Computed values

Q: What does r2SCAN+rVV10 with HSE06 band edges give for interstitial Se in rock-salt CaSe (space group Fm-3m)?
A: The emission bandwidth at room temperature for electron capture by a center of charge +1 is 0.34 eV.

Q: What does r2SCAN with HSE06 band edges give for a Li dopant on a Mg site (Li$_{Mg}$) in perovskite F$_3$KMg (space group Pm$\bar{3}$m, #221) (remark: further charges may be stable)?
A: The emission bandwidth at room temperature for electron capture by a center of charge 0 is 0.82 eV.

Q: What does r2SCAN+rVV10 with HSE06 band edges give for a Mn dopant on a Sc site (Mn$_{Sc}$) in P$_3$ScSr$_3$ (space group P2$_1$/c, #14) (remark: further charges may be stable)?
A: The emission bandwidth at room temperature for electron capture by a center of charge 0 is 0.33 eV.

Q: What does r2SCAN with HSE06 band edges give for antisite Zn on the Sn sublattice (Zn$_{Sn}$) in Li$_2$Se$_4$SnZn (space group Pc, #7) (remark: further charges may be stable)?
A: The emission bandwidth at room temperature for electron capture by a center of charge -1 is 0.43 eV.

Task: estimate the r2SCAN+rVV10 with HSE06 band edges result for a vacancy on the Te sublattice (V$_{Te}$) in alpha-GaTe (Wyckoff 4i, at 0.34 0 0.32 in direct coordinates).
Answer: emission bandwidth at room temperature for electron capture by a center of charge 0 0.27 eV

Task: estimate the r2SCAN+rVV10 with HSE06 band edges result for Zn vacancy in ZnIn2Te3Se (space group P1) (remark: further charges may be stable).
Answer: emission bandwidth at room temperature for electron capture by a center of charge -1 0.28 eV

Q: What does r2SCAN with HSE06 band edges give for a vacancy on the O sublattice (V$_{O}$) in Ag$_2$CaO$_4$ (space group I4$_1$/a, #88)?
A: The 300 K emission peak width (FWHM) for capture of a VBM hole by the 0 charge state is 0.25 eV.

Task: estimate the r2SCAN with HSE06 band edges result for the H interstitial (H$_{i}$) in Ba$_2$GaNbO$_6$ (space group Fm$\bar{3}$m, #225).
Answer: 300 K emission peak width (FWHM) for capture of a VBM hole by the 0 charge state 0.65 eV

Task: estimate the r2SCAN with HSE06 band edges result for a Zr dopant on a La site (Zr$_{La}$) in AlLa$_3$O$_6$ (space group Cmc2$_1$, #36) (Wyckoff 8b, (x, y, z) = (0.19, 0.39, 0.04)).
Answer: 300 K emission peak width (FWHM) for capture of a VBM hole by the 0 charge state 0.67 eV

Q: What does r2SCAN with HSE06 band edges give for a N dopant on an O site (N$_{O}$) in Al$_2$MgO$_4$ (space group Cmcm, #63) (position 4a, x/a = 0, y/b = 0, z/c = 0) (remark: further charges may be stable)?
A: The emission bandwidth at room temperature for electron capture by a center of charge 0 is 0.89 eV.

Task: estimate the r2SCAN+rVV10 with HSE06 band edges result for a native Bi interstitial (Bi$_{i}$) in orthorhombic Bi$_2$S$_3$.
Answer: 300 K emission peak width (FWHM) for capture of a VBM hole by the +1 charge state 0.29 eV

Q: What does r2SCAN with HSE06 band edges give for an Al dopant on a Ge site (Al$_{Ge}$) in GeO$_4$Ti (space group Cmmm, #65) (remark: further charges may be stable)?
A: The emission bandwidth at room temperature for electron capture by a center of charge 0 is 0.65 eV.

Task: estimate the r2SCAN+rVV10 with HSE06 band edges result for a Mo dopant on a vanadium site (Mo$_{V}$) in alpha-O$_5$V$_2$ (space group Pmmn, #59) (remark: further charges may be stable).
Answer: 300 K emission peak width (FWHM) for capture of a VBM hole by the 0 charge state 0.52 eV

Q: What does r2SCAN with HSE06 band edges give for Co on Mg's site in SrLaMgTaO6 (space group Pc) (remark: further charges may be stable)?
A: The emission bandwidth at room temperature for electron capture by a center of charge +2 is 0.55 eV.

Task: estimate the HSE result for a Ru dopant on a W site (Ru$_{W}$) in tungstenite (S$_2$W) (space group P6$_3$/mmc, #194).
Answer: emission bandwidth at room temperature for electron capture by a center of charge +1 0.25 eV

Task: estimate the r2SCAN+rVV10 with HSE06 band edges result for a Sn dopant on a Bi site (Sn$_{Bi}$) in alpha-Bi$_2$O$_5$Se (space group Aem2, #39) (4c site (0.38, 0.25, 0.47)).
Answer: emission bandwidth at room temperature for electron capture by a center of charge 0 0.66 eV